We ran ωB97M-V//ωB97X-D3(BJ) on gas-phase TiCl3(Me-amd) → TiCl3 + Me-amd (Me-amd: N,N'-dimethylacetamidinato) (remark: not checked against measurements) and found that its bond dissociation energy at 0 K is 3.35 eV.